Formula	System	Functional	Remark	Shortest distance from the molecule's S to the surface's Hf [Å]	Shortest distance from the molecule's S to the surface's H [Å]	Q_Bader(adsorbate) [e]
a-HfO2 (6.7 OH/nm²)	diethyl disulfide adsorbed, simulation cell cross-section 1.19 nm²	r2SCAN+rVV10	one patch of a glass that a learned potential made	2.99	2.37	0.05